According to r2SCAN, Au2GeS3 (Cmc2_1, no. 36) has a lowest optical phonon at the zone centre (negative if imaginary) of 32.89 cm⁻¹. According to r2SCAN, WPdCu (Cmcm, no. 63) has a lowest optical phonon at the zone centre (negative if imaginary) of 71.78 cm⁻¹. According to SevenNet-l3i5 (machine-learned potential), Hf2Ti3Rh (R-3m) has a lowest optical phonon at the zone centre (negative if imaginary) of 64.54 cm⁻¹. According to HSE06+D3(BJ), ZrTi2Se6 (P-3m1, no. 164) has a lowest optical phonon at the zone centre (negative if imaginary) of 32.38 cm⁻¹. At the PBEsol level, TaNiSi (F-43m, no. 216) shows a lowest optical phonon at the zone centre (negative if imaginary) of 239.0 cm⁻¹ and an electrons' mean free path at 300 K of 1.721 nm. At the PBEsol level, CSi3 (P2/m, no. 10) shows a lowest optical phonon at the zone centre (negative if imaginary) of 111.3 cm⁻¹. At the SevenNet-l3i5 (machine-learned potential) level, Cu2ZnSiO4 (C2/m) shows a lowest optical phonon at the zone centre (negative if imaginary) of 110.7 cm⁻¹. According to HSE06, TiTa2Al4 (I4/mmm) has a lowest optical phonon at the zone centre (negative if imaginary) of 114.5 cm⁻¹. At the PET-OMat-S (machine-learned potential) level, Au2Nb3 (I4/mmm, no. 139) (at 3 GPa) shows a lowest optical phonon at the zone centre (negative if imaginary) of 77.96 cm⁻¹. According to PET-OMAD-S (machine-learned potential), AlLaAg2 (R-3m) has a lowest optical phonon at the zone centre (negative if imaginary) of 41.28 cm⁻¹. At the r2SCAN level, LiLa2FeO6 (R-3) (remark: not the ground state) shows a lowest optical phonon at the zone centre (negative if imaginary) of 57.53 cm⁻¹. At the PBEsol level, ordered K0.5Li0.5Se3At (R3, no. 146) shows a lowest optical phonon at the zone centre (negative if imaginary) of -42.51 cm⁻¹. According to r2SCAN, ordered Ge0.375Si0.625 (R3m, no. 160) (keeping the Sn3Si5 lattice) has a lowest optical phonon at the zone centre (negative if imaginary) of 72.07 cm⁻¹. According to HSE03, MgAgScTe3 (Cm, no. 8) has a lowest optical phonon at the zone centre (negative if imaginary) of 31.84 cm⁻¹. At the PBEsol level, MgHfIrAl (F-43m, no. 216) shows a lowest optical phonon at the zone centre (negative if imaginary) of 139.2 cm⁻¹, a mean electronic relative permittivity of 18.04, an onset of strong absorption (10 per μm) of 1.735 eV, a reflectance at 589 nm of 47.68 %, a refractive index at 589 nm of 4.920 and an extinction coefficient at 589 nm of 1.602. At the r2SCAN level, CaPb2Te3 (Immm, no. 71) shows a lowest optical phonon at the zone centre (negative if imaginary) of 39.16 cm⁻¹, a mean lattice thermal conductivity at 300 K of 1.095 W/(m K) and a mean lattice thermal conductivity at 300 K with a single isotope of each element of 1.101 W/(m K).